monoclinic Tl6I5Br (C2/m, #12) by r2SCAN+rVV10 shifted to the HSE06 gap → 589 nm refractive index along an indicatrix axis inclined at 37° to a 2.55, 589 nm refractive index for polarization 17° off the c-axis 2.56, RI at 589 nm (along b) 2.57